Simulation summary

| Crystal | Space group | System | Method | Remark | Result |
|---|---|---|---|---|---|
| LaAlO3 (amorphous) | - | reaction La-O + NH3 → La-NH2 + H-O of one molecule with one La-O bond, at one 2.33 Å bond picked as typical, with the attacked La bonded to 7 O, and the leaving O to 1 Al and 2 La at angles of 98° and 131° to the bond, in the product | r2SCAN+rVV10 | a learned potential made the glass; other bonds change too | net atomic charge on the attacked La (Bader) 2.13 e; QTAIM charge of the leaving O atom -1.46 e; q_Bader(N of the molecule) -1.51 e; Bader charge on the transferred H atom 0.62 e |
| Al vacancy defect on the CsCl-type RhAl(211) surface terminated by both Al and Rh atoms | - | ideal cut | r²SCAN | not checked against measurements; this ideal face wouldn't be stable in equilibrium | effective formation energy for the stoichiometric composition of the bulk at 300 °C, relative to that bulk 1.22 eV |
| an isolated pair of neutral H and F atoms | - | lowest electronic state found, the interaction energy over the bare nuclei's repulsion | scalar-relativistic r2SCAN | not checked against measurements | screening function φ(0.05 Å) 0.745; screening function φ(0.07 Å) 0.673; screening function φ(0.1 Å) 0.586; screening function φ(0.125 Å) 0.525; screening function φ(0.15 Å) 0.470; screening function φ(0.2 Å) 0.373 |
| bare W(110) | - | reaction Hf(MeCp)2Me(OMe) → C14H19HfO* + H* (by C-H scission; Hf(MeCp)2Me(OMe) = methoxo(methyl)bis(methylcyclopentadienyl)hafnium) at a full inhibitor layer of ethanol (bound by EtOH → C2H5O* + ½ H2; 6.7 per nm²), 1.48 nm² cell | optB88-vdW//r2SCAN+rVV10 | not checked against measurements; an unconfirmed saddle; its electronic state is in doubt; the inhibitors move aside, over an unknown barrier | ΔE‡ relative to the separated reactants 2.11 eV; transition-state energy relative to the adsorbed state 3.07 eV; ΔETS = ETS(with inhibitor) − ETS(without inhibitor), best site on each surface 4.35 eV |
| bare TiN(100) versus amorphous SiO2 with 4.1 OH per nm² | - | initial uptake of Mo(C6H6)2 after the inhibitor aniline (100 Pa; a full layer wherever it stays), precursor at 10 Pa | transition-state theory on rev-vdW-DF2//r2SCAN+rVV10 (no better than guessing on published processes) | this method missed its lab check on sticking probabilities; first steps on ideal surfaces, not a film's selectivity; one patch of a glass that a learned potential made; the limits are for a further step that takes 1 s or no time; the slab has a lower form; this approach missed its lab check on selectivity; uptake on SiO2 may be too low; uptake on TiN(100) is rough | lower bound on log10 of the TiN(100):SiO2 uptake-rate ratio at 150 °C -44.8; lower bound on log10 of the TiN(100):SiO2 uptake-rate ratio at 250 °C -36.2; lower bound on log10 of the TiN(100):SiO2 uptake-rate ratio at 350 °C -30.3; upper limit of log10 of the uptake rate on TiN(100) over that on SiO2 at 150 °C -41.4; upper limit of log10 of the uptake rate on TiN(100) over that on SiO2 at 250 °C -30.8; upper limit of log10 of the uptake rate on TiN(100) over that on SiO2 at 350 °C -23.6 |
| Al3Hf | I4/mmm | C on Al's site, the 2b Al site, D022 structure | r²SCAN | not checked against measurements | defect formation energy relative to the lowest-energy C site at the Al-rich limit where a native defect becomes spontaneous 1.67 eV; defect formation energy relative to the lowest-energy C site at the Hf-rich limit where a native defect becomes spontaneous 0.86 eV; formation energy above that of the most favorable C site, for chemical potentials at the middle of their allowed range 1.26 eV |
| single adatom of Cu on Ru(0001) with one quarter of its top-layer sites taken by Pt | - | - | RPBE | the same calculation in r2SCAN+rVV10 missed its lab check on metal adatoms; the added element's arrangement is assumed | adsorption energy referenced to the isolated gas-phase atom (negative if bound) -2.690 eV |
| gaseous COF2 | - | name: carbonyl fluoride | B2GP-PLYP-D3(BJ)//ωB97X-D3(BJ) | - | vertical IP 13.63 eV; first adiabatic ionization energy 12.91 eV |